r2SCAN with a full core hole run on a-InGaZnO4, O atom (neighbours Zn at 2.09 Å (which has 3 O), In at 2.10 Å (6 O), In at 2.25 Å (5 O), In at 2.33 Å (6 O); 2.57 Å from the defect) at an O vacancy (charge 0; the missing O was bonded to 1 In, 1 Ga and 2 Zn; nearest metals Zn at 1.5 Å, Ga at 2.0 Å, Zn at 2.3 Å, In at 2.9 Å and Ga at 3.3 Å), 1 eV broadening, energies calibrated against the measured ZnO peak (remark: not checked against measurements; a learned potential made the glass) finished: peak cross-section of the O K-edge absorption (1st of 3 peaks) = 1.00 Mb, peak cross-section of the O K-edge absorption (2nd of 3 peaks) = 0.94 Mb, peak cross-section of the O K-edge absorption (3rd of 3 peaks) = 0.59 Mb